Formula	Space group	Case	Method	Remark	Result
InGa2N3	Imm2	at 5 GPa	SCAN0	-	calculated smallest direct gap 2.911 eV
VTl2F4	I4/mmm	+2.4% biaxial strain in the (001) plane	GGA-PBEsol	-	magnetic moment 0.4 μB per atom
Heusler TiRu2Ga	-	-	GGA-PBEsol	-	volume 14 Å³ per atom
Y4N3	I4/mmm	-	SevenNet-0 (machine-learned potential)	-	volume 17 Å³ per atom
InYO2	P63/mmc	-	rev-vdW-DF2	-	volume 17 Å³ per atom
B3As2Sb	I-4m2	+2% biaxial strain in the (001) plane, other dimensions held	GW (G₀W₀@PBEsol)	-	calculated band gap 1.2 eV
Al2SeSCl2	Pm	-	PET-OMAD-S+D3(BJ) (machine-learned potential)	-	volume 23 Å³ per atom
Lu3Pd6Ag2Au	C2/m	-	r²SCAN+SOC	-	density of states within about 0.4 eV of the Fermi level 0.295 states/eV per atom; energy of mixing from LuPd2Ag and LuPd2Au in the P4/mmm structure -1.009 meV/atom
Ni2AuCu3	P4/mmm	-	SCAN	doubtful: it includes the strain energy of another functional's geometry	formation energy 0.1 eV per atom
ScAsSe3	P21/m	-	r²SCAN50	-	volume 24 Å³ per atom
Ga4CO4	I-4	+0.5% uniaxial strain along [110]	B1WC	-	calculated band gap 3.4 eV
NiPd	R-3m	on the lattice of NiCu	GGA-PBEsol	without LO-TO splitting	highest zone-center phonon 382 cm⁻¹